Computed values

InGaZnO4 in P2/m, monoclinic, Sn(Ga)–Zn(Ga) center, Ga and Zn ordered in rows, charge +1, spin 1/2, about C1 symmetry, nucleus: Zn with 4 O at 1.95 to 2.11 Å, part of the defect, 2.11 Å from the atom with the most spin
functional: PBEsol on HSE06 geometries
remark: the isotropic part lacks core polarization
a_iso(⁶⁷Zn): -7.94 MHz
axial component (A∥ − A_iso)/2 of the ⁶⁷Zn hyperfine tensor: -0.60 MHz

zinc-blende GaAs in F-43m, cubic, Ga(As)–Zn(Ga) center, charge 0, spin 1/2, about Cs symmetry, nucleus: Zn with 3 As at 2.39 to 2.40 Å, part of the defect, 3.13 Å from the atom with the most spin
functional: r2SCAN on HSE06 geometries
remark: probably depends on the cell's size; the isotropic part lacks core polarization
a_iso(⁶⁷Zn): -2.24 MHz
axial component (A∥ − A_iso)/2 of the ⁶⁷Zn hyperfine tensor: -0.36 MHz

wurtzite ZnO in P63mc, Cr on Zn's site, charge +1, spin 3/2, about Cs symmetry, nucleus: Zn with 4 O at 1.96 to 2.04 Å, 3.28 Å from the atom with the most spin, mean of 3 alike
functional: PBEsol on HSE06 geometries
remark: the isotropic part lacks core polarization
a_iso(⁶⁷Zn): 5.07 MHz
axial component (A∥ − A_iso)/2 of the ⁶⁷Zn hyperfine tensor: 0.18 MHz

hexagonal La2O3 in P-3m1, trigonal, Zn(La) center, charge -2, spin 1/2, about Cs symmetry, nucleus: Zn with 3 O at 2.13 to 2.14 Å, part of the defect and with the most spin
functional: DD-PBE0 on HSE06 geometries
remark: this charge is never the stable one; the isotropic part lacks core polarization
a_iso(⁶⁷Zn): 849 MHz
axial component (A∥ − A_iso)/2 of the ⁶⁷Zn hyperfine tensor: 9.11 MHz